Simulation summary

[r²SCAN molecular dynamics] bromine-modified reconstructed m-HfO2(001), with O replaced by 2 Br (0.9 per 100 Å²), recoil ejection of Hf from the surface, kick along the outward normal to the Hf atom, which has 5 Hf-O and 1 Hf-Br bonds to the surface and lies 1.92 Å below the highest atom, 1.06 nm² cell at 0 K (remark: not checked against measurements; may be off, as the trajectory didn't conserve energy well; it probably has to squeeze past another atom; a weaker kick sends it skimming sideways, and might free it in the end): recoil threshold Eth, Hf removed as HfO2 = 14.6 eV
[r²SCAN molecular dynamics] GaN(0001), with H on three in four of the top Ga atoms, recoil ejection of GaH from the surface, kick along the outward normal to the group GaH as a whole, which has 3 Ga-N bonds to the surface and whose Ga lies 1.55 Å below the highest atom, 1.05 nm² cell at 0 K (remark: not checked against measurements): minimum recoil energy for ejection = 9.66 eV, threshold recoil energy divided by the unrelaxed removal energy = 1.26